Simulation summary

When the second saddle point along the aqueous acid-hydrolysis pathway for Ge-O bond scission in Ge(OGeH3)(OH)2-OGeH3 by H3O⁺ (GeO2 cluster model) (3 further explicit waters, etchant at 1 mol/L, associative path; at this point: H transfer) is calculated with B3LYP-D4/C-PCM, the Ge(central)–O(leaving) bond length is 2.038 Å and the imaginary-mode frequency νi (magnitude) is 410 cm^-1.
When the transition state in the aqueous cleavage of the Ge-O bond of Ge(OH)3-OGe(OH)3 (a cluster model of GeO2) by water (no further explicit waters, etchant at 1 mol/L, direct path with no adduct; at this point: Ge-O forms, Ge-O breaks and H transfer) is calculated with B3LYP-D4/C-PCM, the Ge(central)–O(leaving) bond length is 2.287 Å, the imaginary-mode frequency νi (magnitude) is 676 cm^-1, the internuclear distance of the nascent Ge–O bond is 1.910 Å and the angle of the bond being formed to the leaving-group bond is 66 deg.
We ran B3LYP-D4/C-PCM on the third transition state in the aqueous cleavage of the Ge-O bond of Ge(OH)F2-OSiH3 (a cluster model of SiGe's oxide) by OH⁻ (3 further explicit waters, etchant at 1 mol/L, associative path; at this point: Ge-O forms) and found that its Ge(central)–O(leaving) bond length is 1.807 Å, its imaginary-mode frequency νi (magnitude) is 77 cm^-1, its internuclear distance of the nascent Ge–O bond is 2.733 Å and its angle of the bond being formed to the leaving-group bond is 179 deg.
When the first intermediate in the aqueous cleavage of the Ge-O bond of GeF3-OSi(OH)3 (a cluster model of a silicate of Ge) by HCl (3 further explicit waters, etchant at 1 mol/L, its parts already together, associative path; at this point: adduct) is calculated with B3LYP-D4/C-PCM, the Ge(central)–O(leaving) bond length is 1.774 Å, the germanium–chlorine distance in the new bond is 2.175 Å and the angle of the new bond relative to the bond to the leaving group is 120 deg.
When the first intermediate in the aqueous cleavage of the Ge-O bond of Ge(OH)3-OSiH3 (a cluster model of SiGe's oxide) by HF (2 further explicit waters, etchant at 1 mol/L, associative path; at this point: adduct) is calculated with B3LYP-D4/C-PCM, the Ge(central)–O(leaving) bond length is 1.901 Å, the germanium–fluorine distance in the new bond is 1.877 Å and the angle of the new bond relative to the bond to the leaving group is 180 deg.
We ran B3LYP-D4/C-PCM on the second transition state in the aqueous cleavage of the Ge-O bond of Ge(OH)F2-OSiH3 (a cluster model of SiGe's oxide) by H3PO4 (3 further explicit waters, etchant at 1 mol/L, associative path; at this point: Ge-O forms) and found that its Ge(central)–O(leaving) bond length is 1.810 Å, its imaginary-mode frequency νi (magnitude) is 56 cm^-1, its internuclear distance of the nascent Ge–O bond is 2.973 Å and its angle of the bond being formed to the leaving-group bond is 73 deg.
When the fifth transition state in the aqueous cleavage of the Ge-O bond of Ge(OH)F2-OSiH3 (a cluster model of SiGe's oxide) by F⁻ (3 further explicit waters, etchant at 1 mol/L, associative path; at this point: Ge-O breaks) is calculated with B3LYP-D4/C-PCM, the Ge(central)–O(leaving) bond length is 2.776 Å and the imaginary-mode frequency νi (magnitude) is 71 cm^-1.
When the second transition state in the aqueous cleavage of the Ge-O bond of Ge(GeH3)3-OGeH3 (a cluster model of germanium's native oxide) by acid hydrolysis with H3O⁺ (3 further explicit waters, etchant at 1 mol/L, associative path; at this point: Ge-O breaks and H transfer) is calculated with B3LYP-D4/C-PCM, the Ge(central)–O(leaving) bond length is 2.734 Å and the imaginary-mode frequency νi (magnitude) is 470 cm^-1.